When a neutral Hg-on-As antisite in Cs2K2HgAs2 in R-3m (28-atom cell) is calculated with DD-r²SCANH (remark: doubtful: the k-mesh, or the interpolation on it, may be too coarse), the calculated largest spacing between adjacent energy levels near the Fermi level is 0.916 eV and the calculated gap between the highest occupied and lowest unoccupied levels is 0.916 eV.